{"formula": "Ti5TaSb2", "sg": "P-4m2", "case": "V_Ti^{0} (site 2 of 2), 32 atoms per supercell, pure elements as reference", "xc": "DFT-PBEsol", "E_f [eV]": 1.64}
{"formula": "Nb6Mo5Al", "sg": "C2/m", "case": "neutral Mo vacancy (site 3 of 3), 24-atom cell, from the pure elements", "xc": "PET-MAD-S 1.6 (machine-learned potential)", "E_f [eV]": 2.47}
{"formula": "Ga3AlN3As", "sg": "Cm", "case": "neutral F interstitial, 32-atom cell, from the pure elements", "xc": "DFT-r2SCAN", "E_f [eV]": -2.39}
{"formula": "Ag5Cu6Al", "sg": "Cm", "case": "neutral Ag vacancy (next to 7 Ag and 6 Cu), 36-atom cell, from the pure elements", "xc": "DFT-HSE06", "remark": "doubtful: it includes the strain energy of another functional's geometry", "E_f [eV]": 0.98}
{"formula": "Zr2S3", "sg": "C2/m", "case": "V_Zr^{0} (site 3 of 3), 30-atom host supercell, S-rich regime", "xc": "r2SCAN+D3(BJ)-ATM", "E_f [eV]": -1.93}
{"formula": "Hf5Ta2C7", "sg": "P-1", "case": "Hf_Ta^{0}, 28 atoms per supercell, pure elements as reference", "xc": "DFT-r2SCAN", "E_f [eV]": -0.68}
{"formula": "MgSn2ZnO4", "sg": "Pm", "case": "V_O^{0} (site 1 of 4), 32 atoms per supercell, pure elements as reference", "xc": "HSE06+D3(BJ)", "remark": "doubtful: it includes the strain energy of another functional's geometry", "E_f [eV]": 4.33}
{"formula": "MgTi2Pt2CuZn2", "sg": "P-4m2", "case": "V_Pt^{0} (8-fold site), 32 atoms per supercell, pure elements as reference", "xc": "r2SCAN+SOC", "E_f [eV]": 3.53}
{"formula": "Ta2NbMo3", "sg": "P4/mmm", "case": "V_Ta^{0}, 24 atoms per supercell, pure elements as reference", "xc": "PET-OMAD-S (machine-learned potential)", "E_f [eV]": 4.78}
{"formula": "Zr2S3Te", "sg": "C2/m", "case": "V_Te^{0}, 36 atoms per supercell, pure elements as reference", "xc": "PET-OMat-S+D3(BJ) (machine-learned potential)", "E_f [eV]": 1.83}
{"formula": "InGa3Al3As7", "sg": "R3m", "case": "neutral As-on-Al antisite (site 3 of 3), 42-atom cell, from the pure elements", "xc": "DFT (LDA)", "remark": "doubtful: it includes the strain energy of another functional's geometry", "E_f [eV]": 2.23}
{"formula": "Sr3MgP", "sg": "Pm-3m", "case": "neutral Mg vacancy, 40-atom cell, from the pure elements", "xc": "DFT-r2SCAN", "remark": "doubtful", "E_f [eV]": 0.33}
{"formula": "MgCdSTe", "sg": "Pmm2", "case": "V_Cd^{0}, 32 atoms per supercell, pure elements as reference", "xc": "r2SCAN+D3(BJ)-ATM", "E_f [eV]": 2.99}
{"formula": "K2LaO6I", "sg": "Fm-3m", "case": "I_i^{0}, 40 atoms per supercell, pure elements as reference", "xc": "DFT-HSE06", "remark": "doubtful: it includes the strain energy of another functional's geometry", "E_f [eV]": 7.34}
{"formula": "Pd5Ag2Bi", "sg": "C2/m", "case": "V_Ag^{0}, 32 atoms per supercell, pure elements as reference", "xc": "DFT-r2SCAN", "E_f [eV]": 1.38}
{"formula": "W2RuCuAl4", "sg": "Pmm2", "case": "Cu_W^{0} (14-fold site), 32 atoms per supercell, pure elements as reference", "xc": "MS-PBEl", "remark": "doubtful: it includes the strain energy of another functional's geometry", "E_f [eV]": -0.39}
{"formula": "MgSn2O3", "sg": "Pmmn", "case": "V_Sn^{0}, 24 atoms per supercell, pure elements as reference", "xc": "DFT (LDA)", "remark": "doubtful: it includes the strain energy of another functional's geometry", "E_f [eV]": 2.41}
{"formula": "In3PAsSb", "sg": "Pm", "case": "V_As^{0} (site 2 of 2), 24 atoms per supercell, pure elements as reference", "xc": "DFT-r2SCAN", "E_f [eV]": 2.58}
{"formula": "PbCdSn2Te4", "sg": "P2/m", "case": "neutral Te vacancy (next to 1 Cd, 2 Pb and 3 Sn), 32-atom cell, from the pure elements", "xc": "SOGGA", "remark": "doubtful: it includes the strain energy of another functional's geometry", "E_f [eV]": 2.11}
{"formula": "In2Al5P4Sb3", "sg": "Cm", "case": "V_P^{0} (site 2 of 4), 70 atoms per supercell, pure elements as reference", "xc": "r2SCAN+rVV10", "E_f [eV]": 3.72}
{"formula": "ZrRuAl", "sg": "Cmcm", "case": "Ru_Al^{0}, 36 atoms per supercell, pure elements as reference", "xc": "DFT-PBEsol", "E_f [eV]": 1.64}
{"formula": "In3GaP3Sb", "sg": "Amm2", "case": "Ga_i^{0}, 32 atoms per supercell, pure elements as reference", "xc": "r2SCAN+D3(BJ)", "remark": "doubtful: it includes the strain energy of another functional's geometry", "E_f [eV]": 2.55}
{"formula": "RbSnBi", "sg": "P6_3mc", "case": "V_Sn^{0}, 24 atoms per supercell, pure elements as reference", "xc": "DFT-PBEsol", "remark": "doubtful", "E_f [eV]": 1.29}
{"formula": "Ta2NbWCo8", "sg": "P3m1", "case": "Nb_Ta^{0} (next to 12 Co, 3 Ta and 1 W), 36 atoms per supercell, pure elements as reference", "xc": "PET-OMat-S (machine-learned potential)", "E_f [eV]": 0.24}
{"formula": "Pt3Pd3Ge2Si", "sg": "P3", "case": "V_Pt^{0}, 27 atoms per supercell, pure elements as reference", "xc": "PET-OMat-S (machine-learned potential)", "E_f [eV]": 1.12}
{"formula": "Ba2SnTiO6", "sg": "Fm-3m", "case": "neutral Sn-on-Ti antisite, 40-atom cell, from the pure elements", "xc": "AM05", "remark": "doubtful: it includes the strain energy of another functional's geometry", "E_f [eV]": 4.76}
{"formula": "WMo3N2", "sg": "P-4m2", "case": "Mo_W^{0}, 24 atoms per supercell, pure elements as reference", "xc": "DFT-r2SCAN", "E_f [eV]": -0.39}
{"formula": "Ga5As2Sb3", "sg": "Cm", "case": "V_As^{0} (site 2 of 2), 30 atoms per supercell, pure elements as reference", "xc": "PBEsol+D3", "remark": "doubtful: it includes the strain energy of another functional's geometry", "E_f [eV]": 2.91}
{"formula": "YCuSe2", "sg": "P2_1/c", "case": "V_Cu^{0}, 32 atoms per supercell, pure elements as reference", "xc": "DFT-r2SCAN", "E_f [eV]": 0.40}
{"formula": "Fe2Co3Ge", "sg": "P-3m1", "case": "neutral Ge vacancy, 36-atom cell, from the pure elements", "xc": "r2SCAN+rVV10", "remark": "doubtful: it includes the strain energy of another functional's geometry", "E_f [eV]": 2.84}
{"formula": "BaAu2AgGa", "sg": "I-4m2", "case": "V_Au^{0}, 25 atoms per supercell, pure elements as reference", "xc": "DFT-r2SCAN", "E_f [eV]": 0.67}
{"formula": "Sb4SeTe5", "sg": "Imm2", "case": "Te_Sb^{0} (site 4 of 4), 30 atoms per supercell, pure elements as reference", "xc": "DFT-HSE06", "remark": "doubtful: it includes the strain energy of another functional's geometry", "E_f [eV]": -0.68}